Calculated properties

DFT-HSE06 gives HgHf$_2$Ti [P4/mmm, No. 123] an average v$_F$ of 3.045 10⁵ m/s.
r2SCAN-L predicts that Au$_2$AgGa [I4/mmm, No. 139] (lattice fixed to that of Pt$_2$AgGa) (remark: doubtful) has an average v$_F$ of 11.73 10⁵ m/s.
HLE17 predicts that CoW [Pm$\bar{3}$m, No. 221] (remark: not the ground state; doubtful) has an average v$_F$ of 5.100 10⁵ m/s.
WC gives YLaAgCu [F$\bar{4}$3m, No. 216] (remark: doubtful) an average v$_F$ of 3.413 10⁵ m/s.
DFT-r2SCAN predicts that AgSnSb2 [Cmmm] has an average v$_F$ of 8.662 10⁵ m/s.
DFT (LDA) gives SrPb$_2$Bi [P4/mmm, No. 123] (+0.8% (110) biaxial strain) an average v$_F$ of 6.299 10⁵ m/s, an E$_{strain}$ of 0.944 meV/atom and a half-trace of the in-plane stress tensor (compression negative) of 0.684 GPa.
DFT-PBEsol gives Ba$_2$PdCu [R3m, No. 160] (remark: doubtful) an average v$_F$ of 3.172 10⁵ m/s.
DFT-r2SCAN predicts that LaIr [R$\bar{3}$m, No. 166] (remark: doubtful) has an average v$_F$ of 2.523 10⁵ m/s.
WC predicts that PtCd [P4/nmm, No. 129] (remark: doubtful) has an average v$_F$ of 6.686 10⁵ m/s.
DFT-r2SCAN gives AgCu3 [Pmmm] (remark: doubtful) an average v$_F$ of 9.822 10⁵ m/s.
DFT-r2SCAN predicts that Sr$_2$CuSi [R3m, No. 160] (lattice fixed to that of Sr$_2$CuGa) (remark: doubtful) has an average v$_F$ of 3.232 10⁵ m/s.
MS2 gives IrAu$_3$ [Pm$\bar{3}$m, No. 221] (lattice fixed to that of IrPd$_3$) an average v$_F$ of 4.499 10⁵ m/s.
AM05 predicts that MgScGa$_2$ [P4/mmm, No. 123] (remark: doubtful) has an average v$_F$ of 7.738 10⁵ m/s.
DFT-r2SCAN predicts that AlZn$_3$ [R$\bar{3}$m, No. 166] (-1.5% (0001) biaxial strain) (remark: doubtful) has an average v$_F$ of 13.98 10⁵ m/s.
DFT-HSE06 gives Ag2AlSn [P4/mmm] (remark: doubtful) an average v$_F$ of 12.17 10⁵ m/s.
DFT-PBEsol predicts that Ni2AgIn [P4/mmm] (remark: doubtful) has an average v$_F$ of 4.324 10⁵ m/s.
DFT-HSE06 predicts that TaZnSi$_2$ [P4/mmm, No. 123] (lattice fixed to that of TaZnAl$_2$) (remark: doubtful) has an average v$_F$ of 6.216 10⁵ m/s.
DFT-HSE06 predicts that InAu2Sb [Pmmm] has an average v$_F$ of 12.78 10⁵ m/s.
DFT-HSE06 gives La$_2$CdSi [Pmmm, No. 47] (remark: doubtful) an average v$_F$ of 3.697 10⁵ m/s.
DFT-PBEsol gives NbGa [Cmcm, No. 63] (-0.5% (010) biaxial strain) an average v$_F$ of 4.551 10⁵ m/s, an E$_{strain}$ of 0.850 meV/atom and a half-trace of the in-plane stress tensor (compression negative) of -1.697 GPa.
DFT-PBEsol predicts that Pt$_2$GeSi [Cm, No. 8] (lattice fixed to that of Sn$_2$GeSi) (remark: doubtful) has an average v$_F$ of 6.831 10⁵ m/s.
vdW-DF-cx predicts that Ba2CoGa [R3m] (remark: doubtful) has an average v$_F$ of 2.308 10⁵ m/s.
v2-sregTM gives AgInSn$_2$ [Pmm2, No. 25] an average v$_F$ of 8.969 10⁵ m/s.
DFT-r2SCAN predicts that BaCuGe$_2$ [R$\bar{3}$m, No. 166] has an average v$_F$ of 6.617 10⁵ m/s, a direction-averaged Drude plasma frequency of 4.137 eV, an in-plane Drude plasma frequency of 4.452 eV, a c-axis Drude plasma frequency of 3.421 eV, a direction-averaged ρλ of 21.39 10⁻¹⁶ Ω m² and a (ρλ)_ab of 19.21 10⁻¹⁶ Ω m².